Relaxed structures from a DFT study of interstitial H near the interface of Hf0.5Zr0.5O2/SiO2 on Si(001)

They can include metastable forms and reference structures, such as a clean host or a free molecule. Learned potentials proposed many of the starting structures, and made any amorphous part.

A periodic cell (H9Hf34O260Si244Zr32, charge -1), relaxed in HSE06:
579
Lattice="10.8885 10.8885 0 -10.8885 10.8885 0 1.0861 -0.355 38.0228" pbc="T T T"
O -2.564 8.11 0.233
O -8.03 13.614 0.176
O 2.858 13.612 0.179
O -2.562 19.003 0.234
Si -1.421 9.262 0.275
Si -6.854 14.739 0.298
Si 4.036 14.735 0.295
Si -1.418 20.153 0.271
Si 1.6 1.724 0.428
Si 2.011 7.049 0.382
Si -6.774 9.39 0.438
Si 4.111 9.388 0.438
Si 1.599 12.612 0.434
Si 2.015 17.94 0.379
Si -3.679 6.965 0.508
Si -3.676 17.858 0.51
Si -1.705 3.572 0.625
Si -3.377 12.683 0.587
Si 7.512 12.681 0.582
Si -1.703 14.46 0.63
Si 0.251 8.146 1.555
Si -8.052 10.943 1.631
Si 2.835 10.941 1.634
Si 0.253 19.035 1.551
Si 3.031 5.46 1.728
Si -2.4 10.903 1.724
Si 8.49 10.904 1.722
Si -5.211 13.671 1.669
Si 5.678 13.668 1.667
Si 3.033 16.348 1.725
Si -2.571 5.382 1.814
Si -5.247 8.19 1.755
Si 5.641 8.191 1.756
Si -2.569 16.273 1.814
Si 0.107 2.76 1.862
Si 0.107 13.649 1.868
Si -1.095 6.794 3.004
Si -9.354 9.534 3.002
Si 1.533 9.533 3.007
Si -6.611 12.269 2.986
Si 4.278 12.268 2.987
Si -1.092 17.684 3.003
Si 1.563 4.158 3.073
Si -6.542 6.8 3.132
Si 4.346 6.801 3.134
Si -3.849 9.571 3.054
Si 7.04 9.572 3.053
Si 1.566 15.048 3.075
Si -1.1 1.293 3.198
Si -3.96 4.106 3.166
Si -1.101 12.18 3.201
Si -3.959 14.997 3.166
Si -2.535 2.709 4.441
Si 0.218 5.489 4.446
Si -7.972 8.193 4.388
Si -2.478 8.166 4.375
Si 2.917 8.192 4.391
Si -5.253 10.917 4.388
Si 5.637 10.917 4.389
Si -7.956 13.63 4.381
Si -2.536 13.598 4.441
Si 2.934 13.63 4.383
Si 0.22 16.38 4.446
Si -2.476 19.055 4.374
Si -5.241 5.469 4.54
Si -10.625 10.837 4.497
Si 0.262 10.836 4.501
Si -5.241 16.358 4.541
Si -1.152 4.094 5.775
Si 4.254 4.084 5.804
Si -3.827 6.838 5.806
Si 1.572 6.847 5.783
Si -6.599 9.546 5.762
Si -1.148 9.499 5.798
Si 4.29 9.546 5.763
Si -9.278 12.263 5.788
Si -3.904 12.254 5.782
Si 1.611 12.263 5.789
Si 6.987 12.255 5.784
Si -1.152 14.983 5.774
Si 4.256 14.973 5.807
Si -3.826 17.727 5.805
Si 1.573 17.738 5.782
Si -1.146 20.389 5.796
Si 0.218 2.731 7.132
Si 2.915 5.476 7.137
Si -5.224 8.196 7.137
Si 5.667 8.195 7.138
Si -2.522 10.89 7.113
Si 8.371 10.89 7.114
Si -5.25 13.621 7.139
Si 0.217 13.621 7.131
Si 5.643 13.622 7.142
Si 2.915 16.367 7.136
Si -2.491 5.452 7.165
Si 0.211 8.161 7.166
Si -7.933 10.91 7.16
Si 2.957 10.911 7.161
Si -2.492 16.341 7.164
Si 0.212 19.053 7.165
Si -1.168 1.368 8.476
Si -3.885 4.088 8.498
Si 1.565 4.119 8.488
Si -6.59 6.817 8.491
Si -1.141 6.811 8.537
Si 4.299 6.815 8.489
Si -9.314 9.537 8.498
Si 1.575 9.533 8.496
Si -3.86 9.553 8.5
Si 7.035 9.552 8.498
Si -6.572 12.271 8.523
Si -1.17 12.257 8.472
Si 4.319 12.272 8.524
Si -3.889 14.976 8.493
Si 1.563 15.012 8.486
Si -1.14 17.702 8.534
Si 2.957 2.789 9.836
Si 0.171 10.874 9.821
Si 11.062 10.876 9.829
Si -2.542 13.602 9.848
Si 2.956 13.684 9.831
Si 0.216 5.447 9.883
Si -5.236 5.454 9.86
Si 5.652 5.452 9.859
Si -7.933 8.19 9.858
Si -2.521 8.184 9.874
Si 2.958 8.187 9.856
Si 8.373 8.184 9.876
Si -5.193 10.917 9.869
Si 5.703 10.918 9.865
Si 8.354 13.604 9.855
Si 0.214 16.339 9.882
Si 1.565 1.388 11.073
Si 1.563 12.277 11.059
Si -1.197 4.095 11.196
Si -3.899 6.827 11.218
Si 1.59 6.826 11.213
Si 6.993 6.823 11.215
Si -6.53 9.541 11.201
Si 4.367 9.539 11.191
Si -1.207 14.985 11.184
Si 1.588 17.719 11.214
Si 4.32 4.111 11.268
Si -1.182 9.547 11.256
Si 9.71 9.547 11.263
Si -3.862 12.254 11.284
Si 7.031 12.254 11.284
Si 4.317 15.004 11.267
Si 0.18 2.666 12.433
Si -7.918 10.983 12.403
Si 2.981 10.99 12.379
Si 0.165 13.55 12.41
Si -2.543 5.48 12.569
Si 2.971 5.523 12.602
Si -5.206 8.186 12.638
Si 0.222 8.183 12.566
Si 5.692 8.185 12.631
Si 5.68 13.628 12.65
Si -2.547 16.361 12.571
Si 2.967 16.417 12.601
Si 0.223 19.071 12.576
Si -2.559 10.855 12.691
Si 8.335 10.859 12.695
Si -5.209 13.628 12.657
Si 1.536 4.057 13.708
Si -9.219 9.615 13.743
Si 1.68 9.619 13.705
Si 1.519 14.941 13.676
Si -1.155 6.837 13.93
Si -6.61 12.216 13.928
Si -1.106 12.225 13.909
Si 4.278 12.216 13.919
Si 9.789 12.224 13.922
Si -1.158 17.718 13.927
Si 4.266 6.921 14.044
Si -3.871 15.02 14.023
Si 7.015 15.026 14.008
Si -6.638 6.93 14.056
Si 7.009 9.488 14.149
Si -3.881 9.488 14.152
Si 2.609 13.426 15.039
Si 2.624 2.536 15.073
Si 0.047 5.198 15.062
Si 0.566 11.084 15.117
Si 0.047 16.076 15.052
Si 0.563 0.198 15.16
Si -2.165 2.986 15.173
Si -7.608 8.795 15.222
Si 3.283 8.781 15.18
Si -5.787 10.416 15.227
Si 5.096 10.412 15.217
Si -2.163 13.862 15.188
Si -5.031 5.769 15.312
Si 5.865 5.77 15.327
Si -2.645 7.858 15.477
Si 8.248 7.86 15.473
O 1.564 1.409 15.59
O -1.051 4.102 15.646
O 1.562 12.292 15.578
O -1.045 14.979 15.649
O -3.824 6.773 15.748
O 7.069 6.777 15.762
H 0.84 16.696 16.134
H 0.822 5.82 16.156
O 3.043 3.34 16.416
O 3.019 14.29 16.35
O 0.296 10.226 16.487
O -2.714 13.1 16.52
O 8.162 13.113 16.497
O 2.481 8.64 16.63
H -5.505 10.844 16.626
H 5.367 10.834 16.62
O 0.323 21.16 16.56
O 5.156 5.392 16.739
O 5.149 16.278 16.721
O 2.505 19.582 16.692
O -1.999 8.105 16.972
O -1.972 19.009 16.955
Si 1.274 9.356 17.466
Si 1.296 20.287 17.543
Si 2.575 14.319 17.906
O -4.423 14.405 17.939
O 6.475 14.424 17.939
Si 2.579 3.411 17.966
O -0.872 5.939 18.017
Si -3.011 13.618 18.028
Si 7.871 13.609 18.012
O -0.842 16.845 17.988
O 1.066 4.028 18.076
O 1.068 14.932 18.065
Si 5.325 15.537 18.139
Si 5.327 4.643 18.155
Si -1.101 7.53 18.212
O 0.344 8.249 18.176
Si -1.09 18.431 18.206
O 0.349 19.167 18.214
O 2.623 12.81 18.438
O -1.658 3.493 18.48
O -1.661 14.414 18.473
O 2.636 1.934 18.586
O 3.826 4.226 18.634
O 1.942 10.287 18.593
O 3.824 15.101 18.606
Si -0.387 15.429 18.646
Si -0.392 4.519 18.66
O -8.925 10.302 18.702
O 7.514 12.361 18.935
O -3.339 12.396 19.002
O -4.952 5.589 19.301
O 5.957 5.562 19.324
Si 2.043 11.677 19.409
Si -8.836 11.682 19.554
O -1.844 18.663 19.641
O -1.817 7.819 19.662
O 0.552 12.183 19.835
O 0.551 1.284 19.942
O -4.202 10.118 20.015
O 6.674 10.089 19.977
O -0.173 4.744 20.23
O -0.174 15.649 20.22
Si 7.531 11.445 20.259
Si -3.315 11.46 20.309
O -1.726 11.148 20.538
O 9.121 11.159 20.501
O 2.959 11.505 20.709
Si -4.512 5.245 20.829
O -7.95 11.514 20.883
Si -4.498 16.099 20.851
Si -0.512 1.05 21.115
O -3.061 4.61 21.098
Si -0.437 11.94 21.071
O -3.054 15.44 21.112
Si -1.666 18.903 21.246
Si -1.667 8.049 21.268
Hf 6.003 8.825 21.329
Hf -4.891 8.851 21.347
O -4.522 6.73 21.498
O 6.383 6.677 21.544
O -5.604 15.079 21.488
O 5.275 15.102 21.453
O 7.042 12.16 21.604
O -0.489 19.856 21.616
O 3.244 5.788 21.731
O -0.527 9.026 21.699
O -3.795 12.137 21.68
O 3.268 16.705 21.689
O 4.145 8.248 21.796
Zr -1.17 4.491 21.861
O -6.737 8.285 21.923
O -0.819 13.311 21.916
Zr -1.158 15.389 21.854
O -0.867 2.433 21.951
O 7.884 8.575 22.049
O -1.54 6.636 22.098
O -3.024 8.619 22.061
O 2.817 14.096 22.096
O -1.538 17.494 22.095
O 2.873 3.178 22.212
O 1.579 7.752 22.197
Si 3.87 15.294 22.193
O 1.567 18.608 22.206
Si 3.896 4.407 22.253
O 0.359 11.247 22.313
O 0.152 0.3 22.39
Si 3.053 7.242 22.403
Si 3.036 18.117 22.42
O 5.517 10.221 22.629
O -5.478 10.321 22.625
Hf 2.97 11.995 22.617
Hf -7.719 11.961 22.801
O 0.408 4.814 23.189
Zr 0.747 9.267 23.183
O 0.399 15.701 23.204
Zr 0.71 20.142 23.172
O -8.282 10.002 23.317
O 2.649 10.051 23.309
Zr -3.296 6.708 23.363
Zr -3.301 17.579 23.378
Hf 6.579 11.878 23.515
H 6.489 13.774 23.471
Hf -4.291 11.787 23.58
O 4.619 12.586 23.615
O -5.986 12.857 23.627
O 1.637 1.838 23.776
O -4.417 5.138 23.85
O 1.59 12.808 23.793
O 3.851 4.634 23.908
O -2.026 4.88 23.944
O 3.84 15.488 23.853
O -4.416 15.951 23.884
Hf -0.416 1.535 24.025
Hf -0.429 12.505 23.977
O -2.464 12.92 24.034
O -2.03 15.799 23.976
O 3.377 7.277 24.073
O -5.005 7.678 24.085
O 5.896 7.653 24.114
O 3.362 18.113 24.088
Hf 1.859 3.85 24.229
Zr -6.438 9.242 24.186
Zr 4.47 9.32 24.244
O 8.492 12.718 24.159
Hf 1.865 14.777 24.258
O 0.596 7.863 24.728
O 0.602 18.734 24.729
Zr -0.457 6.04 24.781
O -2.152 7.462 24.844
O 10.722 10.616 24.817
O -0.239 10.694 24.769
Zr -0.463 16.942 24.796
O -2.146 18.364 24.848
O -4.616 10.197 24.936
Zr 7.46 14.489 24.948
Hf 5.043 5.978 25.04
O 6.224 10.21 24.96
Hf 5.035 16.842 25.026
O -7.144 11.228 25.14
Zr -3.371 14.549 25.08
O 0.145 3.082 25.319
O 3.709 11.103 25.336
O 0.093 13.984 25.332
O 1.39 5.503 25.494
O 1.381 16.392 25.526
O -4.294 12.608 25.577
O 6.515 12.571 25.61
Zr 4.502 13.033 25.745
Zr -6.337 13.12 25.786
O 5.555 14.933 25.925
O 2.722 3.034 25.965
O 2.691 13.928 25.972
O -5.289 14.941 25.989
Hf 2.159 7.334 26.082
O -7.174 8.786 26.087
Hf 2.16 18.224 26.088
O 3.717 8.727 26.161
O -4.213 6.32 26.378
O 6.707 6.299 26.391
O 3.753 6.028 26.57
O -2.234 9.76 26.584
O 8.651 9.766 26.573
O 3.757 16.941 26.569
O -1.098 6.004 26.658
O -1.101 16.9 26.672
Hf -2.583 7.582 26.849
Hf -0.328 10.472 26.838
Zr -4.02 10.657 26.808
Zr 6.867 10.675 26.788
O 1.488 0.792 26.945
Hf 8.308 7.606 26.852
Hf 10.555 10.442 26.855
O -2.961 3.704 26.959
O 1.268 9.126 26.971
Zr -7.841 10.489 26.984
O 1.477 11.673 26.981
O -2.897 14.659 26.984
O 1.293 20.019 26.958
O -0.929 1.468 27.127
Zr 3.035 10.438 27.081
O -0.945 12.373 27.135
Hf 0.936 2.728 27.222
Hf 0.939 13.613 27.224
O -6.167 11.807 27.413
O 4.69 11.851 27.477
O -4.345 8.838 27.639
O 6.559 8.83 27.64
Zr 6.505 15.793 27.883
Zr -4.391 15.832 27.951
O 1.892 6.88 28.124
O -0.942 7.901 28.135
O 1.905 17.769 28.126
O -0.912 18.822 28.111
O -3.606 12.044 28.241
O -0.508 3.922 28.262
O 7.274 12.02 28.266
O -0.495 14.824 28.284
O 2.242 3.782 28.406
Hf 8.848 13.405 28.422
O 2.241 14.652 28.419
Hf -2.009 13.415 28.466
O -5.973 14.561 28.515
O 4.905 14.595 28.513
Zr 3.354 5.49 28.564
O -2.873 6.159 28.587
Zr 3.378 16.36 28.568
O -2.861 17.075 28.617
Hf -0.944 5.855 28.826
Hf -0.928 16.766 28.822
O -5.694 6.434 28.916
O 5.203 6.422 28.918
O -0.286 10.333 28.93
O 10.63 10.335 28.945
O -8.096 9.706 28.964
Zr 0.792 8.508 29.079
O 2.739 9.664 29.065
Zr 0.838 19.407 29.066
Zr 5.589 12.796 29.241
Zr -5.278 12.782 29.265
O 0.927 1.874 29.449
Hf -5.11 8.335 29.46
Hf 5.795 8.347 29.463
O 0.899 12.757 29.473
O -3.596 14.361 29.489
O 7.28 14.35 29.481
O -5.476 10.481 29.721
O 5.401 10.452 29.703
O -7.145 12.399 29.975
O 3.738 12.392 30.003
O 0.171 6.913 30.216
O 0.178 17.831 30.208
Hf 2.365 2.968 30.286
O 9.253 12.769 30.331
Hf 2.349 13.846 30.297
O -1.655 12.76 30.355
O 2.917 5.095 30.462
O -3.511 8.204 30.473
O 7.392 8.212 30.474
O 2.908 15.981 30.462
Hf -7.266 10.372 30.602
Hf 3.646 10.365 30.64
Zr -0.023 11.368 30.668
Zr 10.877 11.393 30.654
O -1.348 4.654 30.84
O -1.344 15.547 30.845
O -6.449 8.491 30.993
O 4.469 8.483 31.022
O 0.807 9.35 30.996
O 0.907 20.253 30.978
O -5.048 13.406 31.338
O 5.836 13.397 31.336
Zr -2.974 14.137 31.488
Zr 7.906 14.131 31.464
O 1.975 0.856 31.693
O 1.057 3.689 31.73
O 1.952 11.722 31.704
O 1.057 14.582 31.749
Si -3.181 8.417 32.033
Si 7.725 8.421 32.035
Si -0.31 4.49 32.051
Si -0.307 15.393 32.059
O 3.498 3.377 32.168
O -3.8 4.942 32.188
Hf 0.253 7.847 32.239
O 3.492 14.259 32.171
O -3.798 15.835 32.19
Hf 0.283 18.758 32.225
O 2.402 7.213 32.349
O -1.73 7.848 32.313
O 2.41 18.106 32.346
O -1.702 18.761 32.3
O -3.418 9.966 32.406
O 7.474 9.968 32.407
O -1.014 11.028 32.397
O 9.886 11.013 32.377
Zr 2.507 5.183 32.551
Si -6.059 13.493 32.611
Si 4.823 13.481 32.604
Zr 2.517 16.075 32.55
O 0.341 5.801 32.719
O -3.092 12.613 32.739
O 7.811 12.609 32.721
O 0.346 16.71 32.712
O -7.657 9.846 32.791
O 3.217 9.834 32.801
O -4.38 7.608 32.868
O 6.537 7.607 32.876
Hf 4.07 7.95 33.045
Hf -6.812 7.96 33.035
Si -2.488 11.153 33.026
Si 8.415 11.152 33.015
O -6.618 12.014 32.999
O 4.255 12 32.986
O 4.76 5.967 33.068
Si -8.128 11.367 33.081
Si 2.743 11.356 33.09
O 4.749 16.848 33.056
O -1.09 3.583 33.181
Si -4.495 5.954 33.197
Si 6.404 5.961 33.205
O -1.096 14.487 33.187
O -5.458 14.208 33.95
O 5.425 14.193 33.945
O 0.301 8.708 34.032
O 0.315 19.604 34.028
O 1.939 0.786 34.404
O 1.931 11.665 34.417
O 2.446 5.232 34.514
O 2.446 16.122 34.514
O -3.689 5.851 34.614
O -2.645 10.964 34.649
O 8.263 10.969 34.64
O -3.677 16.733 34.619
Si -0.888 3.438 34.83
Si -0.886 14.327 34.836
O 3.425 7.644 34.918
O 3.436 18.534 34.907
O 0.633 2.881 35.196
O 0.634 13.768 35.197
O 3.491 2.539 35.445
O -1.248 4.906 35.393
O -1.616 7.46 35.363
O -2.076 13.394 35.364
O 3.492 13.416 35.446
O 8.81 13.397 35.364
O -1.24 15.793 35.408
O -1.605 18.348 35.358
Si 1.966 1.947 35.54
Si 2.459 6.484 35.535
Si -0.124 8.139 35.464
Si 1.964 12.832 35.547
Si -5.775 13.692 35.473
Si 5.115 13.68 35.47
Si 2.468 17.376 35.529
Si -0.115 19.033 35.458
Si -2.393 6.058 35.576
O -4.68 12.479 35.631
O 6.212 12.467 35.624
Si -2.383 16.948 35.581
Si -3.072 12.144 35.661
Si 7.822 12.14 35.655
O 0.953 6.998 35.846
O 0.964 17.896 35.845
O -0.08 9.224 36.706
O -5.453 14.696 36.722
O 5.438 14.684 36.718
O -0.078 20.116 36.703
O 1.885 1.251 37.004
O 2.888 5.912 36.999
O 1.881 12.14 37.012
O 2.898 16.804 36.994
O -3.013 5.997 37.079
O -3.008 16.892 37.08
O -2.733 11.689 37.166
O 8.159 11.685 37.161
H -0.138 3.648 37.322
H -5.041 9.607 37.251
H 5.842 9.606 37.251
H -0.134 14.532 37.326
O -6.775 7.908 37.994
O 4.111 7.904 37.995
